Simulation summary

- Cr₄Rh₄Pt₅ [I4/m]: r2SCAN first-neighbor distance r(Cr–Pt) 2.63 angstrom, first-neighbor distance r(Rh–Pt) 2.68 angstrom
- Ba₂Rh₃AgSn₄ [P4̄m2], Sn-119 Mossbauer data: r2SCAN average isomer shift relative to CaSnO₃ or SnO₂ 1.88 mm/s
- C12H14CaN8 [P21/c]: r2SCAN+rVV10 principal component of the electric field gradient at the calcium site -0.53 ×10²¹ V/m², calcium electric field gradient (EFG) asymmetry parameter 0.84, absolute value of eQV_zz/h at the calcium nucleus 0.523 MHz, highest Ca NQR frequency 0.104 MHz
- KCaSbI₆ [P312]: r2SCAN+rVV10 electron DOS effective mass 2.6 m_e, effective density of states in the conduction band at 300 K 1.1e+20 per cm³, ΔE to next CB 0.10 eV, hole mass 3.8 m_e, valence-band density-of-states effective mass 10 m_e, effective DOS Nv (T = 300 K) 8.1e+20 per cm³
- Fe9ZnGe2 [I4/mmm]: r2SCAN Fe 3d PDOS per atom integrated over occupied states 6.8, band center ε_3d − EF of occupied Fe states -2.68 eV, Zn 3d PDOS per atom integrated over occupied states 9.9, band center ε_3d − EF of occupied Zn states -7.51 eV, Ge 4s PDOS per atom integrated over occupied states 1.5, band center ε_4s − EF of occupied Ge states -10.09 eV
- ordered Rb₀.₅K₀.₅AlBr₄ [R3̄]: r2SCAN+rVV10 electron DOS effective mass 0.37 m_e, effective density of states in the conduction band at 300 K 5.7e+18 per cm³, ΔE to next CB 1.12 eV, hole mass 8.8 m_e, valence-band density-of-states effective mass 15 m_e, effective DOS Nv (T = 300 K) 1.5e+21 per cm³
- Li3AlBi2 [Ibam]: r2SCAN + spin-orbit coupling r2SCAN+SOC band gap 0.00 eV
- Mn₂PtZn [F4̄3m]: r2SCAN average volume of manganese atoms by Bader partitioning 11.9 Å³, average volume of platinum atoms by Bader partitioning 21.7 Å³, average volume of zinc atoms by Bader partitioning 12.2 Å³
- NiPt [P2]: r2SCAN smallest nickel–nickel separation d_min 2.49 angstrom, first-neighbor distance r(Ni–Pt) 2.58 angstrom, smallest platinum–platinum separation d_min 2.60 angstrom
- NbPd₄Al₅ [P4/mmm]: r2SCAN volume per atom 14.7 Å3/atom
- C₁₄H₂₄LiP [P1̄]: r2SCAN+rVV10 energy separation between the two highest valence bands 0.00 eV
- Fr2TlCoF6 [Immm]: r2SCAN+U absolute value of eQV_zz/h at the cobalt nucleus 235 MHz, highest Co NQR frequency 50.3 MHz